Computed values

Formula & Symmetry & Case & Theory & Remark & Result \\
\hline
Ir3Ge7 & Im-3m, cubic & (211) face & r²SCAN & on (211), next to Ge & r2SCAN activation energy for dissociation of adsorbed H2O 0.49 eV; H2O dissociation barrier starting from the gas-phase molecule at the r2SCAN level 0.05 eV; E_FS(H2O dissociation, adjacent fragments, r²SCAN) -0.29 eV; energy of the H2O dissociation transition state with the r2SCAN functional 0.053 eV \\
ScGa2 & Cmmm & (010) surface & r²SCAN & on (010), O next to Sc, H to Ga and Sc & r2SCAN activation energy for dissociation of adsorbed H2O 0.74 eV; E_FS(H2O dissociation, adjacent fragments, r²SCAN) -1.13 eV; energy of the H2O dissociation transition state with the r2SCAN functional -0.125 eV \\
GdMgIn & P-62m & (11-21) surface & r²SCAN & on the MgIn side of (11−21), O next to Gd, H to Gd and In & r2SCAN activation energy for dissociation of adsorbed H2O 0.26 eV; energy of the H2O dissociation transition state with the r2SCAN functional -0.647 eV \\
Zr4CN & I41md & (100) surface & r²SCAN & on (100), next to Zr & r2SCAN activation energy for dissociation of adsorbed H2O 0.05 eV; E_FS(H2O dissociation, adjacent fragments, r²SCAN) -3.59 eV; energy of the H2O dissociation transition state with the r2SCAN functional -1.103 eV \\
Gd2Al3 & R-3m & (0001) surface & r²SCAN & on (0001), O next to Gd, H to Al and Gd & r2SCAN activation energy for dissociation of adsorbed H2O 0.52 eV; energy of the H2O dissociation transition state with the r2SCAN functional -0.323 eV; E_FS(H2O dissociation, adjacent fragments, r²SCAN) -1.83 eV \\
Ti4RhAg & P4/mmm & (001) surface & r²SCAN & on the Ti side of (001), nearest to Ti & r2SCAN activation energy for dissociation of adsorbed H2O 0.14 eV; energy of the H2O dissociation transition state with the r2SCAN functional -0.716 eV \\
CsCl-type CoBe & - & (110) face & r²SCAN & on (110), nearest to Be & r2SCAN activation energy for dissociation of adsorbed H2O 0.46 eV; energy of the H2O dissociation transition state with the r2SCAN functional -0.19 eV; E_FS(H2O dissociation, adjacent fragments, r²SCAN) -2.11 eV \\
Li2PdSb & F-43m, cubic & (110) face & r²SCAN & on (110), O next to Li, H to Pd & r2SCAN activation energy for dissociation of adsorbed H2O 0.39 eV; energy of the H2O dissociation transition state with the r2SCAN functional -0.53 eV; E_FS(H2O dissociation, adjacent fragments, r²SCAN) -1.34 eV \\
ordered Hf2.5Zr1.5N & C2/m, monoclinic & (20-1) face & r²SCAN & on (20−1), O nearest to Hf and Zr, H to Hf & r2SCAN activation energy for dissociation of adsorbed H2O 0.14 eV \\
Y3AsS2 & Immm & (103) surface & r²SCAN & on (103), O next to Y, H to As and Y & r2SCAN activation energy for dissociation of adsorbed H2O 0.74 eV; energy of the H2O dissociation transition state with the r2SCAN functional -0.033 eV \\
Hf2CoIn & C2/m, monoclinic & (001) face & r²SCAN & on the Hf side of (001), O nearest to Hf, H to Co & r2SCAN activation energy for dissociation of adsorbed H2O 0.17 eV \\
Hf3TiN & C2/m, monoclinic & (20-1) face & r²SCAN & on (20−1), next to Hf and Ti & r2SCAN activation energy for dissociation of adsorbed H2O 0.10 eV; energy of the H2O dissociation transition state with the r2SCAN functional -1.093 eV; E_FS(H2O dissociation, adjacent fragments, r²SCAN) -3.73 eV \\
α-ditantalum carbide & - & (01-11) face & r²SCAN & on (01−11), next to Ta & r2SCAN activation energy for dissociation of adsorbed H2O 0.18 eV; E_FS(H2O dissociation, adjacent fragments, r²SCAN) -2.65 eV; energy of the H2O dissociation transition state with the r2SCAN functional -0.668 eV \\
Hf2Ti2C3 & C2/m, monoclinic & (31-1) face & r²SCAN & on (31−1), O next to Hf, H to C and Hf & r2SCAN activation energy for dissociation of adsorbed H2O 0.26 eV; energy of the H2O dissociation transition state with the r2SCAN functional -0.545 eV \\
Y3MgZn4 & R-3m, rhombohedral & (01-18) face & r²SCAN & on (01−18), O next to Y, H to Y and Zn & r2SCAN activation energy for dissociation of adsorbed H2O 0.19 eV; E_FS(H2O dissociation, adjacent fragments, r²SCAN) -3.26 eV; energy of the H2O dissociation transition state with the r2SCAN functional -0.787 eV \\
Ca3Au4Ga4 & Immm, orthorhombic & (121) face & r²SCAN & on (121), O next to Ca, H to Au & r2SCAN activation energy for dissociation of adsorbed H2O 0.39 eV; energy of the H2O dissociation transition state with the r2SCAN functional -0.523 eV \\
A15 triniobium germanide & - & (211) face & r²SCAN & on (211), next to Nb & r2SCAN activation energy for dissociation of adsorbed H2O 0.36 eV; E_FS(H2O dissociation, adjacent fragments, r²SCAN) -2.86 eV; energy of the H2O dissociation transition state with the r2SCAN functional -0.64 eV \\
Mn5B3 & I4/mcm, tetragonal & (001) face & r²SCAN & on (001), O next to Mn, H to B and Mn & r2SCAN activation energy for dissociation of adsorbed H2O 0.45 eV; E_FS(H2O dissociation, adjacent fragments, r²SCAN) -1.95 eV; energy of the H2O dissociation transition state with the r2SCAN functional -0.266 eV \\
Sr4CuGa3 & Pmm2, orthorhombic & (001) face & r²SCAN & on the second side of (001), O next to Sr, H to Ga and Sr & r2SCAN activation energy for dissociation of adsorbed H2O 0.11 eV; E_FS(H2O dissociation, adjacent fragments, r²SCAN) -2.10 eV; energy of the H2O dissociation transition state with the r2SCAN functional -0.669 eV \\
LiPb3 & I4/mmm, tetragonal & (112) face & r²SCAN & on (112), O next to Li, H to Pb & r2SCAN activation energy for dissociation of adsorbed H2O 1.36 eV; H2O dissociation barrier starting from the gas-phase molecule at the r2SCAN level 0.69 eV; energy of the H2O dissociation transition state with the r2SCAN functional 0.693 eV \\
UCoSn & P-62m, hexagonal & (11-21) face & r²SCAN & on the CoSn side of (11−21), O next to U, H to Co and U & r2SCAN activation energy for dissociation of adsorbed H2O 0.30 eV; E_FS(H2O dissociation, adjacent fragments, r²SCAN) -1.95 eV; energy of the H2O dissociation transition state with the r2SCAN functional -0.472 eV \\
Mg2Zr & C2/m, monoclinic & (001) face & r²SCAN & on (001), nearest to Mg & r2SCAN activation energy for dissociation of adsorbed H2O 0.35 eV; energy of the H2O dissociation transition state with the r2SCAN functional -0.223 eV \\
Mo2CoB2 & Immm & (112) surface & r²SCAN & on (112), nearest to Co and Mo & r2SCAN activation energy for dissociation of adsorbed H2O 0.62 eV; energy of the H2O dissociation transition state with the r2SCAN functional -0.208 eV \\
Ru2VGe & Fm-3m & (110) surface & r²SCAN & on (110), O next to V, H to Ru and V & r2SCAN activation energy for dissociation of adsorbed H2O 0.52 eV; energy of the H2O dissociation transition state with the r2SCAN functional -0.294 eV \\